DFT results

Ag at the Σ5 [001] symmetric tilt grain boundary with (210) boundary plane in fcc Cu, 1.17 solute atoms per nm² by r²SCAN (remark: this method missed its lab check) => segregation energy from its most stable site in bulk Cu (negative if bound) (most stable site) -0.59 eV